DFT results

TiSrLiH$_6$ (space group F$\bar{4}$3m), platinum-for-titanium substitution, 1 in every 4 substituted by PBEsol → total spin moment per cell 4 Bohr magnetons, maximum atom-resolved spin moment 0.957 Bohr magnetons
ordered Sn$_{0.5}$Si$_{0.5}$O$_2$(010) surface (space group Cmmm), 6.5 Å thin film by PBE → ionization energy 7.50 eV
PtRb$_2$C$_2$ (space group P$\bar{3}$m1) by PBEsol → maximum zone-centre vibrational frequency of the computational cell 1810 1/cm
YLa(11$\bar{2}$0) surface (space group P3m1), 5.5 Å thin film by vdW-DF2 (remark: doubtful: it includes the strain energy of another functional's geometry) → specific surface energy 0.96 J m-2
CoNi3Si8 (space group R-3m), As substituting for Si (site 3 of 4), 12.5% As by TPSS → electronic density of states near the Fermi level (within about 0.4 eV) 0.316 states/eV per atom
GaAlPSb (space group R3m), under -2.25% of biaxial strain in the (0001) plane (on the ordered crystal's own axes) by RPBE → electronic density of states near the Fermi level (within about 0.4 eV) 0.055 states/eV per atom
NbSi$_2$C$_3$ (space group P3m1), nitrogen-for-carbon substitution (next to 1 Nb and 3 Si), 1 in every 12 substituted by PBEsol → energy of substitution -1.86 eV
BiSbTe$_3$ (space group R3m) by PBE+D3(BJ) → volume per atom 32.5 Å^3/atom